{"formula": "asymmetric 52.2° grain boundary (3 -4 0)/(2 -11 10) (Σ75) in fcc Al", "xc": "r²SCAN", "remark": "not checked against measurements", "grain boundary energy per unit area [J/m2]": 0.65}
{"formula": "83° (-7 -3 2)/(1 -3 2) asymmetric grain boundary in θ-CuAl2", "xc": "RPBE", "remark": "not checked against measurements", "grain boundary energy per unit area [J/m2]": 0.3}
{"formula": "the Σ59 (553)[1-10] symmetric tilt grain boundary in rock-salt ZrN", "xc": "GGA-PBEsol", "remark": "not checked against measurements", "grain boundary energy per unit area [J/m2]": 2.450}
{"formula": "asymmetric 90° grain boundary (0 0 -1)/(2 -1 0) in D022 Al3Ti", "xc": "r²SCAN", "remark": "not checked against measurements", "grain boundary energy per unit area [J/m2]": 1.41}